{"compound": "GeBi₂Se₂Te₂", "space_group": "I4̄m2", "method": "LDA", "cell volume per atom [Å³ per atom]": 28}